Simulation summary

At the revPBE level, the (11-20) surface of In2AlAs3 (space group P3m1) (4.3 Å film) (remark: doubtful: it includes the strain energy of another functional's geometry) shows a surface formation energy of 0.32 J/m^2. At the GGA-PBE level, the (11-20) face of RuMo (space group P-6m2, hexagonal) (4.1 Å film) (remark: doubtful: it includes the strain energy of another functional's geometry) shows a surface formation energy of 2.61 J/m^2.